DFT results

r2SCAN+rVV10 gives Ba2Cd2O2TeSe (P3m1) (at 300 K) a lattice thermal conductivity along the a axis within a single 100 nm grain of 2.3 W/(m K), a lattice thermal conductivity κ_L of an individual 100 nm crystallite along the b axis of 2.3 W/(m K) and a c-axis lattice thermal conductivity of a single 100 nm grain of 1.1 W/(m K).
r2SCAN gives α-ZnP2O6 (at 300 K) a median mean free path of heat-carrying phonons of 8.0 nm, a thermal-conductivity-weighted median phonon group velocity of 3.2 km/s and a median lifetime of heat-carrying phonons of 2.6 ps.
r2SCAN predicts that Cu3MoS4 (P-43m) (at 300 K) has a third-order force as a percentage of the second-order force for classical thermal displacements of 21, a percentage contribution of four-phonon processes to the scattering of heat-carrying phonons of 12 and a wave-like tunneling share of κ_L in percent of 3.
HSE06+SOC predicts that electron carriers in NaSr3NbO6 (R-3c) has a Seebeck coefficient at 600 K and a carrier concentration of 1e+18 cm⁻³ of -741 μV K⁻¹, a Seebeck coefficient at 600 K and a carrier concentration of 1e+19 cm⁻³ of -543 μV K⁻¹, a Seebeck coefficient at 600 K and a carrier concentration of 1e+20 cm⁻³ of -346 μV K⁻¹ and a Seebeck coefficient at 600 K and a carrier concentration of 1e+21 cm⁻³ of -154 μV K⁻¹.
r2SCAN+rVV10 predicts that Tl4HgBr6 (P4/mnc) (remark: without LO-TO splitting) has a highest phonon wavenumber at q = 0 (without LO–TO splitting) of 209 cm-1.
r2SCAN+U predicts that Sr2NiTeO6 (P2_1/c) (at 300 K) has a lattice thermal conductivity along the a axis within a single 100 nm grain of 2.1 W/(m K), a lattice thermal conductivity κ_L of an individual 100 nm crystallite along the b axis of 2.1 W/(m K) and a c-axis lattice thermal conductivity of a single 100 nm grain of 1.9 W/(m K).
r2SCAN predicts that Ca2PtRhO6 (C2/m) has an atomization energy per atom with SOC of 5.03 eV atom⁻¹.
HSE06+SOC predicts that electrons in Ti2GeO6 (P42/mnm) has a Seebeck coefficient at 900 K and a carrier concentration of 1e+18 cm⁻³ of -705 μV K⁻¹, a Seebeck coefficient at 900 K and a carrier concentration of 1e+19 cm⁻³ of -507 μV K⁻¹, a Seebeck coefficient at 900 K and a carrier concentration of 1e+20 cm⁻³ of -311 μV K⁻¹ and a Seebeck coefficient at 900 K and a carrier concentration of 1e+21 cm⁻³ of -132 μV K⁻¹.
HSE06+SOC gives p-type conduction in Rb2(N3)I (P4/mbm) a Seebeck coefficient at 900 K and a carrier concentration of 1e+18 cm⁻³ of 791 μV K⁻¹, a Seebeck coefficient at 900 K and a carrier concentration of 1e+19 cm⁻³ of 592 μV K⁻¹, a Seebeck coefficient at 900 K and a carrier concentration of 1e+20 cm⁻³ of 394 μV K⁻¹ and a Seebeck coefficient at 900 K and a carrier concentration of 1e+21 cm⁻³ of 195 μV K⁻¹.
r2SCAN+SOC gives electron carriers in YIn3S6 (P2_1/m) a (S²σ/τ)_max at T = 300 K subject to abs(S) ≥ 100 μV/K of 4.0 ×10¹⁰ W/(m K² s).
r2SCAN and r2SCAN+rVV10 gives Mg2SnSiAs4 (I-4) a static relative permittivity of 11.5.
r2SCAN+rVV10 gives TaOF3 (Cmcm) (at 600 K) a median mean free path of heat-carrying phonons of 5.3 nm, a thermal-conductivity-weighted median phonon group velocity of 4.3 km/s and a median lifetime of heat-carrying phonons of 1.2 ps.
r2SCAN+U gives MnZr(AsO4)2 (I-4m2) (at 600 K) a median mean free path of heat-carrying phonons of 11 nm, a thermal-conductivity-weighted median phonon group velocity of 3.3 km/s and a median lifetime of heat-carrying phonons of 2.8 ps.
r2SCAN predicts that AgCrO4 (Cmcm) (remark: has imaginary modes; without LO-TO splitting) has a highest phonon wavenumber at q = 0 (without LO–TO splitting) of 887 cm-1.
r2SCAN gives SrLu2O4 (Cmcm) an rms displacement u_rms of O along [100] at T = 298 K of 0.074 angstrom, a root mean square displacement (RMSD) of O along the crystallographic b axis at 298 K of 0.078 angstrom and a root mean square atomic displacement (O, ∥ c, 298 K) of 0.078 angstrom.
r2SCAN gives Rb2Li5B7O14 (Ama2) (remark: signs depend on the cell's orientation) a r23^el of 0.28 pm/V, a r42^el of 0.28 pm/V, a r13^el of 0.28 pm/V, a r33^el of -0.38 pm/V and a r51^el of 0.27 pm/V.
r2SCAN+U gives huntite-type NdFe3(BO3)4 a nearest-neighbour bond length d(B–O) of 1.37 angstrom, a nearest-neighbour bond length d(Fe–O) of 1.97 angstrom and a nearest-neighbour bond length d(Nd–O) of 2.41 angstrom.
HSE06+SOC gives electron carriers in LiAgV2O4F4 (P2/c) (remark: The electrons are so heavy that they may hop rather than move in bands, which the calculation assumes) a Seebeck coefficient at 600 K and a carrier concentration of 1e+18 cm⁻³ of -855 μV K⁻¹, a Seebeck coefficient at 600 K and a carrier concentration of 1e+19 cm⁻³ of -656 μV K⁻¹, a Seebeck coefficient at 600 K and a carrier concentration of 1e+20 cm⁻³ of -458 μV K⁻¹ and a Seebeck coefficient at 600 K and a carrier concentration of 1e+21 cm⁻³ of -256 μV K⁻¹.
HSE06 gives holes in SmN (Fm-3m) a Seebeck coefficient at 300 K and a carrier concentration of 1e+18 cm⁻³ of 509 μV K⁻¹, a Seebeck coefficient at 300 K and a carrier concentration of 1e+19 cm⁻³ of 313 μV K⁻¹, a Seebeck coefficient at 300 K and a carrier concentration of 1e+20 cm⁻³ of 137 μV K⁻¹ and a Seebeck coefficient at 300 K and a carrier concentration of 1e+21 cm⁻³ of 64 μV K⁻¹.
r2SCAN predicts that YAlTeO6 (P-31c) (at 300 K) has a frequency below which phonons contribute 50% of κ_L of 81 cm-1 and a frequency below which phonons contribute 90% of κ_L of 201 cm-1.
r2SCAN+rVV10 gives AgAlTeS (Cc) (at 300 K) a κ_ph ∥ a of 1.1 W/(m K), a κ_L,b of 0.88 W/(m K) and a phonon thermal conductivity parallel to c of 1.3 W/(m K).
r2SCAN predicts that Zr3AlN (Cmcm) has a T_c (μ* = 0.10) of 0.63 K and a T_c (μ* = 0.16) of 0.00 K.
r2SCAN predicts that Dy2CuB8O16 (P2_1/c) (remark: without LO-TO splitting) has a highest phonon wavenumber at q = 0 (without LO–TO splitting) of 1544 cm-1.
HSE06+SOC gives electron carriers in BaZnCr2O8 (R-3) (remark: The electrons are so heavy that they may hop rather than move in bands, which the calculation assumes) a (PF/τ)_max (300 K) of 12 ×10¹⁰ W/(m K² s), a (PF/τ)_max (600 K) of 15 ×10¹⁰ W/(m K² s) and a (PF/τ)_max (900 K) of 14 ×10¹⁰ W/(m K² s).